Computed values

With MACE-MPA-0 (machine-learned potential), we obtain for trigonal VWN2 in P3m1, No. 156 a lowest optical-branch frequency at the BZ center (negative for an imaginary mode) of 81.89 1/cm.
Calculations on CuPt-ordered InGaP2 in R3m (+1.5% biaxial strain in the (0001) plane) with MACE-MPA-0+D3(BJ) (machine-learned potential) yield a lowest optical-branch frequency at the BZ center (negative for an imaginary mode) of 66.72 1/cm.
Calculations on rhombohedral MgGeN2 (magnesium germanium nitride) in R-3m, No. 166 (+1% biaxial strain in the (0001) plane) with MACE-MPA-0+D3(BJ) (machine-learned potential) yield a lowest optical-branch frequency at the BZ center (negative for an imaginary mode) of 188.9 1/cm.
With DFT (PBEsol), we obtain for B20 osmium monosilicide (+1% biaxial strain in the (111) plane) a lowest optical-branch frequency at the BZ center (negative for an imaginary mode) of 120.1 1/cm.
With DFT (PBEsol), we obtain for cubic Ge3N4 (germanium nitride) in I-43d, No. 220 a lowest optical-branch frequency at the BZ center (negative for an imaginary mode) of 138.8 1/cm.
Calculations on tetragonal Lu2LiNaO4 in I-4m2, No. 119 with DFT (PBEsol) yield a lowest optical-branch frequency at the BZ center (negative for an imaginary mode) of 97.71 1/cm and a mean electronic dielectric constant ε∞ of 3.738.
Calculations on hexagonal Ba3P in P63/mcm, No. 193 (at 2 GPa) with MACE-MPA-0 (machine-learned potential) yield a lowest optical-branch frequency at the BZ center (negative for an imaginary mode) of 25.19 1/cm.
Calculations on AlBNP in P-6m2 (+3% shear strain between [1-100] and [11-20]) with DFT (LDA) yield a lowest optical-branch frequency at the BZ center (negative for an imaginary mode) of 48.23 1/cm.